Simulation summary

The (301) surface of ScAu4 (I4/m) was studied in r2SCAN, where its WF equals 4.29 eV.
Within r2SCAN+rVV10, the (10-11) surface of AlB2-type NbB2 (P6/mmm) is found to have a WF of 4.45 eV. Measurements on NbB2 (P6/mmm) find a work function of 3.65 eV (probably effective work function, thermionic emission).
Within r2SCAN+rVV10, the (110) surface of ZrCu2Zn (Fm-3m) is found to have a WF of 4.07 eV.
Within r2SCAN+rVV10, the (111) facet of LaRhIn$_{2}$ (Cmcm) is found to have a WF of 3.47 eV.
Within r2SCAN, the (100) facet of ordered Hf$_{0.5}$Zr$_{0.5}$Os (Fm-3m) is found to have a WF of 3.40 eV.
Within r2SCAN, the (110) facet of ScAu (Pm-3m) is found to have a WF of 3.69 eV.
Within r2SCAN, the (101) facet of Y$_{2}$MgIr$_{2}$ (Immm) is found to have a WF of 3.11 eV.
The (310) facet of Sc$_{2}$Au$_{2}$Sn (P4/mbm) was studied in r2SCAN, where its WF equals 4.13 eV.
The (10-11) facet of AlB2-type ZrB$_{2}$ was studied in r2SCAN+rVV10, where its WF equals 4.17 eV. Experiment gives ZrB2 (P6/mmm) a work function of 3.67 eV (extrapolated to 0 K; increases linearly with temperature, thermionic emission).
Within r2SCAN, the (012) facet of Sc$_{2}$Au (Pnma) is found to have a WF of 3.43 eV.
The (041) surface of CaRhSn2 (Cmcm) was studied in r2SCAN+rVV10, where its WF equals 3.75 eV.
The (111) facet of ScAu$_{2}$In (Fm-3m) was studied in PBEsol, where its WF equals 4.51 eV.
Within r2SCAN+rVV10, the (110) surface of inverse perovskite Ba3PbO (Pm-3m) is found to have a WF of 1.84 eV.
Within r2SCAN, the (110) facet of LiSc$_{2}$Ru (Fm-3m) is found to have a WF of 3.66 eV.
Within r2SCAN+rVV10, the (114) facet of D022-ScAl$_{3}$ (I4/mmm) is found to have a WF of 3.74 eV.
Within r2SCAN+rVV10, the (211) surface of Heusler Cu2HfAl (Fm-3m) is found to have a WF of 4.02 eV.
The (110) surface of LiRhIn2 (Fm-3m) was studied in r2SCAN, where its WF equals 4.16 eV.
Within r2SCAN+rVV10, the (110) surface of Mo2OsB2 (Pnnm) is found to have a WF of 4.77 eV.
The (110) facet of ScAu$_{2}$Al (Fm-3m) was studied in r2SCAN, where its WF equals 3.99 eV.